Calculated properties

| Compound | Space group | Theory | Remark | Result |
|---|---|---|---|---|
| Sc₅Co₂Bi | P4/mmm, tetragonal | r2SCAN+rVV10 | - | D_calc 5.80 g/cm³; energy above the lowest-energy combination of other phases 5 meV atom⁻¹; E_coh 4.60 eV atom⁻¹; total density of states (TDOS) at EF 0.39 per eV per atom |
| monolayer MoS2 on Pt(111) | - | r2SCAN+rVV10 with HSE06 band edges | this method failed a lab check: a barrier's change between two contacts, against spectra | n-type SBH 0.896 eV; p-type SBH 1.18 eV |